Computed values

Task: estimate the r²SCAN with HSE06 band edges result for C_Al in Al8SbAs7 (space group F-43m, #216) (an ordered alloy, on the 16e site with 3 As + 1 Sb neighbours at a mean 2.49 Å) (remark: this method missed its lab check on levels).
Answer: zero-phonon line (ZPL) for hole capture at q = 0 1.15 eV, Franck–Condon shift for hole capture at charge 0 0.12 eV, mean energy of the phonons coupled to hole capture by a centre of charge 0 36 meV, lower bound to the Huang-Rhys S factor for hole capture at a centre in charge state 0 3.2, classical energy barrier for hole capture by multiphonon emission at charge 0 2.31 eV and full width at half maximum of the emission band at 300 K for hole capture at charge 0 0.20 eV

Q: What does HSE06 give for La_Sc in cubic scandium sesquioxide (space group Ia-3, #206) (on the 8a site with 6 O neighbours at a mean 2.12 Å)?
A: The closest lanthanum–oxygen distance, charge state +2 is 2.28 angstrom and the lanthanum displacement from the lattice site in the +2 charge state is 0.07 angstrom.

Task: estimate the r2SCAN result for a nitrogen dangling bond with three Ga neighbours plus an added H atom, near the interface of a HfO2 on GaN(0001) stack (1.2 Å into the GaN from interface 2, the N face, (000-1), of GaN against HfO2) (remark: one site in one model; a lower structure may be missing; not checked against measurements).
Answer: Eb(H) at constant q = 0 (vs. free H atom, Eb > 0 means bound) 4.61 eV, E_bind(H) (relative to the isolated atom, εF at the VBM of GaN, positive if exothermic) 4.61 eV, binding energy relative to an isolated H atom with the Fermi level at midgap of GaN (positive = bound) 3.63 eV and energy gain on capture of a neutral H atom from vacuum (Fermi level at the GaN conduction-band minimum, positive if exothermic) 2.45 eV

Task: estimate the HSE06 (partly with r²SCAN force constants) + T-matrix result for H_O in corundum-type gallium sesquioxide (charge +1) (remark: not checked against measurements; the defect's scattering is probably a little low; a charged defect's resonance can depend on the cell's size).
Answer: f_res,min from the phonon scattering phase shifts, sharp or broad resonance 3.3 THz

Q: What does rev-vdW-DF2 give for SiH3Cl_ad → SiH2Cl_ad + H_ad on the (010) facet of ScSi terminated by both Sc and Si (axis lengths c < a < b) (remark: not checked against measurements)?
A: The reaction energy at infinite separation of the adsorbed species is -0.59 eV.

Task: estimate the LAK ΔSCF on r²SCAN geometries result for a Zn atom (neighbours O at 1.95, 1.97, 2.00 and 2.04 Å; nearest metal Ga at 3.04 Å; 2.01 Å from the defect) at an O vacancy (charge +2; the missing O was bonded to 2 Ga and 1 Zn; nearest metals Ga at 1.6 Å, Ga at 2.0 Å, Zn at 2.0 Å, Zn at 3.0 Å and Zn at 3.4 Å) in amorphous oxide of Ga and Zn in the atomic ratio 1:1 (remark: not checked against measurements; a learned potential made the glass; includes a lasting rearrangement of the glass; without the cell's charged background, about 0.2 eV higher per unit of positive charge).
Answer: Zn 2p chemical shift in binding energy, referenced to the average of all Zn sites in the defect-free film -0.01 eV

Task: estimate the r2SCAN result for S migration by the interstitial mechanism in TiSi2 (space group Cmcm) (on the way S takes a site of Si and pushes that atom out, at the highest saddle for diffusion in three dimensions, S next to 5 Si and 2 Ti, host Si displaced off the lattice sites).
Answer: S Bader charge -1.82 e and Bader atomic volume of sulfur 17.2 Å3

Q: What does harmonic transition-state theory on RPBE//rev-vdW-DF2 give for the reaction RuF5* → RuF4* + F* on Ru/Si-terminated CsCl-type RuSi(110) precovered with 6.2 Cl per nm² (0.97 nm² cell) (remark: the surface itself rearranges; an adsorbed state may be short-lived; the saddle has no imaginary mode on a rigid slab; the search may have missed a lower arrangement of the layer; may be too fast, as any rise to the separated fragments isn't counted)?
A: The lg(k_fwd/s⁻¹) at 200 °C is 12.4, the lg(k_fwd/s⁻¹) at 300 °C is 12.5 and the lg(k_fwd/s⁻¹) at 400 °C is 12.5.

Task: estimate the optB86b-vdW result for monolayer MgBr2 on monolayer GaSe in antiparallel AbbA AcB stacking (sites lettered from the bottom, anions in capitals, strained to a common lattice) (remark: not checked against measurements).
Answer: change in electrostatic potential from the bottom vacuum to the top vacuum 50.1 mV

Task: estimate the RPBE result for substitutional Cu on Ru sites at the RuAl(110)/TaN(0001) interface (WC-type TaN, Ta-terminated) (one solute atom per 1.51 nm², matched at 6:10 surface cells, rotated by 24.7°, TaN strained by 1.6% and -0.5%) (remark: not checked against measurements; an idealized interface, with no sites tried inside the TaN).
Answer: solute binding energy at the most stable site relative to a substitutional site in bulk RuAl, negative if bound 0.05 eV

Q: What does r2SCAN give for an extra Pb atom in hydrogenated amorphous silicon nitride (SiN:H) with 20% H (charge +3, mean over cells' lowest sites) (remark: this method missed its lab check; the glass is a bond-switching model; charge or spin leaves the guest in some cells; the guest binds to a flaw of the glass in some cells)?
A: The first-neighbour distance of the Pb atom is 2.57 angstrom.

Task: estimate the r²SCAN-D4//ωB97X-D3(BJ) result for the gas-phase dissociative ionization e⁻ + Zr(NMe2)3(OSiH3) → Zr(NMe2)2(OSiH3) + NMe2⁺ (rearranged) + 2 e⁻ (remark: not checked against measurements).
Answer: thermochemical threshold at 0 K 9.54 eV